First-principles data

Crystal & Case & Theory & Remark & O vacancy filling energy relative to ½N2 (q = 0 empty, q = -1 filled, EF at the CBM, negative if exothermic) [eV] & O vacancy filling energy relative to ½N2 (q = +2 empty, q = -1 filled, EF at the CBM, negative if exothermic) [eV] \\
\hline
N on O's site in amorphous InGaZnO4 of low density (5.24 g/cm³) & at an O site originally bonded to Ga at 1.82 Å, In at 2.15 Å, In at 2.19 Å & DFT-r2SCAN & a learned potential made the glass; not checked against measurements, and a related check on crystals missed; one site in one model & 0.58 & 0.08 \\